DFT results

compound  space group  system  method  remark  result  lab value
ordered Rb$_{0.8}$K$_{0.2}$F  No. 71  neutral K interstitial, 30-atom host supercell  HSE06 hybrid DFT  -  calculated widest gap near the Fermi level 7.420 eV; calculated gap between filled and empty levels 0.000 eV  -
CdS  No. 59  substitutional Cl impurity at the S site (site 1 of 2), 1 of 12 replaced  HSE06 hybrid DFT  -  calculated widest gap near the Fermi level 1.885 eV; calculated gap between filled and empty levels 0.000 eV  undoped CdS (wurtzite, P63mc): band gap = 2.5 eV (bulk)
LaTaO$_{4}$  No. 36  substitutional Rh impurity at the Ta site, dopant: Rh, 25%  r2SCAN+rVV10  doubtful  calculated widest gap near the Fermi level 1.214 eV  -
ordered CaSe$_{0.25}$Te$_{0.75}$  No. 65  substitutional P impurity at the Te site (site 2 of 2), dopant: P, 8.33%  TASK  -  calculated widest gap near the Fermi level 2.715 eV; calculated gap between filled and empty levels 0.000 eV  -
delafossite YCuO2  R-3m  -  HSE06 hybrid DFT  -  calculated widest gap near the Fermi level 3.932 eV; calculated gap between filled and empty levels 3.932 eV  YCuO2 (phase not stated): optical gap = 3.5 eV
YTlGeBr$_{6}$  No. 149  neutral Br interstitial, 27-atom host supercell  HISS  -  calculated widest gap near the Fermi level 2.919 eV; calculated gap between filled and empty levels 0.868 eV; net spin moment of the cell 1 μB; largest spin moment on one atom 0.240 μB  -
Pb$_{3}$O$_{4}$  No. 55  substitutional Mg impurity at the Pb site (site 1 of 2), 1 of 12 replaced  r2SCAN meta-GGA  -  calculated widest gap near the Fermi level 0.988 eV; calculated gap between filled and empty levels 0.000 eV  undoped Pb3O4 (red lead, P42/mbc): band gap = 2.14 eV
Pb5SnS2Te4  Pm  Sb substituting for Pb (site 3 of 5), 1 in 10  r2SCAN+rVV10  -  calculated widest gap near the Fermi level 0.388 eV; calculated gap between filled and empty levels 0.000 eV  -
CdSn2S3  Imm2  neutral Cd vacancy, 30-atom cell  DFT-LDA  -  calculated widest gap near the Fermi level 0.311 eV; calculated gap between filled and empty levels 0.000 eV  -
Rb12Zn6PTe11  P1  -  DFT-LDA  -  calculated widest gap near the Fermi level 1.339 eV; calculated gap between filled and empty levels 0.212 eV  -
Sr4IrO6  R-3c  Sn substituting for Ir, 1 in 4  optB88-vdW  -  calculated widest gap near the Fermi level 2.082 eV; calculated gap between filled and empty levels 0.000 eV  -
α-quartz GeO$_{2}$  -  -  r2SCAN0  -  calculated widest gap near the Fermi level 6.604 eV; calculated gap between filled and empty levels 6.604 eV  band gap = 6.6 eV (hexagonal, quartz type)